Crystal; Space group; expt.; Method; Theoretical band gap [eV]
Cu₂S; P2₁, #4; Cu2S (chalcocite, P21/c): band gap = 1.2 eV (direct); hybrid DFT (HSE06); 1.61